{"compound": "Sr5Mg2Zn", "space_group": "Pbam, No. 55", "method": "r²SCAN", "EFG tensor eigenvalue Vzz for Mg [×10²¹ V/m²]": -0.41, "Mg quadrupolar asymmetry parameter ηQ": 0.98, "modulus of the magnesium nuclear quadrupole coupling e²Qq/h [MHz]": 1.98, "maximum magnesium nuclear quadrupole resonance (NQR) frequency [MHz]": 0.527, "EFG tensor eigenvalue Vzz for Zn [×10²¹ V/m²]": 3.08, "Zn quadrupolar asymmetry parameter ηQ": 0.36}
{"compound": "La3IrSn3Ge2", "space_group": "P-62m", "method": "r²SCAN", "modulus of the iridium nuclear quadrupole coupling e²Qq/h [MHz]": 117, "maximum iridium nuclear quadrupole resonance (NQR) frequency [MHz]": 58.3}
{"compound": "K2BaBr6", "space_group": "P-1, No. 2", "method": "r2SCAN+rVV10 shifted to the HSE06 gap", "Abbe number (νd)": 5.9}
{"compound": "amorphous Ni70W30", "method": "r²SCAN", "remark": "a learned potential made the glass; the density missed its lab check", "Young modulus [GPa]": 162.690, "mean coordination by solid-angle shells": 12.290, "mean bond length by solid-angle shells [Å]": 2.574}
{"compound": "Rb2TcBr5Cl", "space_group": "I4mm, No. 107", "method": "r2SCAN with spin–orbit coupling", "orbital magnetic moment of technetium with spins along c [μB]": 0.034, "Tc orbital magnetic moment (spin quantization axis along [1 −1 0]) [μB]": 0.015}
{"compound": "Sr6Ag2Au", "space_group": "P21/c", "system": "197Au Mössbauer spectrum", "method": "r²SCAN", "Au quadrupole splitting [mm/s]": 0.56, "EFG tensor eigenvalue Vzz for Au [×10²¹ V/m²]": 5.01, "Au quadrupolar asymmetry parameter ηQ": 0.62}
{"compound": "Sm2Pd2Pb", "space_group": "P4/mbm, No. 127", "method": "r²SCAN", "heat of formation [eV/atom]": -0.89}
{"compound": "defect chalcopyrite manganese thiogallate", "method": "r2SCAN with spin–orbit coupling", "Mn orbital magnetic moment (spin quantization axis along [−0.06 0.64 1]) [μB]": 0.005, "Mn orbital magnetic moment (spin quantization axis along [1 0 0.02]) [μB]": 0.004}
{"compound": "zinc germanium arsenide (101)/silver indium sulfide (101), lattice match 2", "method": "r2SCAN+rVV10 with HSE06 band edges", "remark": "this method missed its lab check", "valence band offset ΔEv (positive if lower in AgInS2) [eV]": 0.64, "conduction band offset ΔEc (positive if lower in AgInS2) [eV]": 0.21}
{"compound": "RbHg(OCN)3", "space_group": "Pnma, No. 62", "method": "r2SCAN shifted to the HSE06 gap", "direct absorption onset at α = 10 μm⁻¹ [eV]": 5.25}
{"compound": "Pb4V2O4(Se2O5)(SeO3)4", "space_group": "Fdd2, No. 43", "system": "using the r²SCAN-relaxed structure", "method": "G₀W₀@HSE06", "calculated bandgap energy [eV]": 4.47}
{"compound": "Ba5Sn2Sb", "space_group": "I4/mcm", "method": "r²SCAN", "Ba 5p PDOS per atom integrated over occupied states": 6.0, "centroid of the occupied Ba 5p PDOS (E_VBM = 0) [eV]": -14.30, "Sn 5s PDOS per atom integrated over occupied states": 1.7, "centroid of the occupied Sn 5s PDOS (E_VBM = 0) [eV]": -6.65, "Sn 5p PDOS per atom integrated over occupied states": 4.0, "centroid of the occupied Sn 5p PDOS (E_VBM = 0) [eV]": -1.25}